| Formula | Space group | Case | Method | Remark | Calculated energy band gap [eV] | measured |
|---|---|---|---|---|---|---|
| ZrHf2SeS5 | Cm | - | HSE12 | - | 1.92 | - |
| K4Ta3NbO12 | Im-3m | -1% biaxial strain in the (111) plane | HSE12 | - | 3.75 | - |
| Tl2CaMn2Te4 | C2/m | - | PBEsol+DMFT | - | 1.65 | - |
| Fe₂Ni₉Pb intermetallic | #123 | - | rVV10 | - | 0.00 | - |
| MnZrSrBaO₆ | #216 | moments aligned ↑↑↓ | DFT-LDA | - | 1.31 | - |
| V₂MoSi (vanadium molybdenum silicide) | #40 | - | WC | - | 0.00 | - |
| A15 V₃Ge | - | [001]–[110] shear strain: +3.38% | OFR2 | - | 0.00 | unstrained V3Ge (A15, Pm-3n): band gap = 0 eV (a metal, no gap) |
| CaFe₇O₁₂ (calcium iron oxide) | #204 | - | r2SCAN meta-GGA | not the ground state | 0.00 | - |
| Mg₂Pt₉Ni intermetallic | #123 | - | HISS | - | 0.00 | - |
| spinel Ni₂GeO₄ | - | - | TASK | - | 2.06 | - |
| Sc₂B₃N₅ | #119 | - | HSE06 hybrid DFT | - | 1.17 | - |
| PbGe2Si5 | Pmm2 | - | DFT-LDA | - | 0.00 | - |